Formula & Space group & Theory & Result \\
\hline
Y5Sc3Bi6As2 & #166 & DFT (LDA) & computed bandgap 0.00 eV \\
Cs2RbIrO6 & Fm-3m & MACE-MPA-0 (machine-learned potential) & E_f -1.17 eV per atom \\
Fe2CoNi & #187 & EAM (force field) & elastic constant C44 42.34 GPa; Poisson's ratio (Voigt–Reuss–Hill average) 0.359; longitudinal sound speed in the polycrystalline material 4.975 km/s; vt (polycrystal) 2.330 km/s; Debye temperature ΘD from the average sound velocity 348.4 K \\
Nb3CoNi2Si3 & P3m1 & MS-B86bl & average DOS within approximately ±0.2 eV of the Fermi level 0.496 states/eV per atom \\